DFT results

bixbyite indium sesquioxide (No. 206), defect pair of a Ga-on-In substitution and a vacant In site, charge 0, spin 1/2, on the In site with 6 O at a mean 2.19 Å and the In site with 6 O at a mean 2.19 Å, about C1 symmetry, nucleus: In with 6 O at 2.13 to 2.44 Å, 3.28 Å from the atom with the most spin / PBEsol on HSE06 geometries (remark: the isotropic part lacks core polarization) / isotropic part of the ¹¹⁵In hyperfine interaction: -36.8 MHz / axial component of the ¹¹⁵In hyperfine tensor, (A∥ − a_iso)/2: 0.84 MHz